DFT results

NbSSe, isolated sheet, biaxial strain ε_∥ = +3%
functional: DFT (r2SCAN)
remark: doubtful
work function φ: 5.85 eV

SnSeTe, isolated sheet
functional: PBEsol+SOC
remark: doubtful
work function φ: 5.06 eV

SnZrSe4, isolated sheet
functional: PBE+SOC
work function φ: 5.77 eV

ReMoS2Se2, isolated sheet
functional: PBE+SOC
remark: doubtful
work function φ: 4.69 eV

Zr2TeS2Se, isolated sheet, same cell size and shape as Sn2TeS2Se
functional: DFT (PBEsol)
work function φ: 5.13 eV

YCI, sheet, +1.2% biaxial strain in its plane
functional: revPBE
work function φ: 4.29 eV

Ta2PdSe6, sheet, +0.8% uniaxial strain in its plane, at right angles to a shortest lattice vector
functional: DFT (PBEsol)
work function φ: 5.14 eV

AgTa2S4, sheet
functional: DFT (r2SCAN)
work function φ: 5.77 eV

titanium trichloride (TiCl3), isolated sheet
functional: PW91
work function φ: 5.12 eV

PtHfS2Te2, isolated sheet, uniaxially strained by +1.5% along a shortest lattice vector, transverse dimensions unchanged
functional: DFT (PBEsol)
work function φ: 4.68 eV

TiMoTe4, sheet
functional: r2SCAN+SOC
work function φ: 4.89 eV

WTaS3Se, isolated sheet, uniaxial strain of +2% in the sheet plane, transverse to the shortest primitive vector
functional: RPBE
remark: doubtful
work function φ: 5.49 eV